Calculated properties

rhombohedral CsSc3Te4 [R-3m] / r2SCAN+rVV10 / net moment 0.0 μB/atom
tetragonal Mg4CrZn5Sn6As16(100) [P-4] / RPBE (remark: relaxed again to a volume 8% larger than its try's) / adsorption energy of H by RPBE -0.71 eV
monoclinic B6N5 [C2/m] / HISS / calculated band gap by HISS 0.00 eV
trigonal Ta7B2C6 [P-3m1] / revTPSS / energy of formation -0.7 eV/atom
orthorhombic CsRuIr2As3 [F222] / r2SCAN / bulk modulus 40 GPa
Rh2(SO4)3 [R-3] / r2SCAN+rVV10 / density 3.95 g/cm³ / energy above competing phases -126 meV/atom / cohesive energy 4.47 eV/atom; vs measured: density 3.94 g/cm³
orthorhombic MgRh2IrGaGe(001) [Pnma] / r2SCAN / work function 4.6 eV
cubic Hf2Pt6B [Fm-3m] / r2SCAN / energy of formation -0.8 eV/atom
inverse spinel MgGa2O4(110) [P4122] / r2SCAN / adsorption energy of whole CH4 in r2SCAN -0.14 eV
hexagonal RbMgSb [P63/mmc] / r2SCAN / calculated band gap 1.3 eV
RbSr3Cu11GaO16 [Cm] / HSE06 / energy of formation -1.2 eV/atom
hexagonal Re16C5N3 [P-6m2] / r2SCAN / volume 11 Å³/atom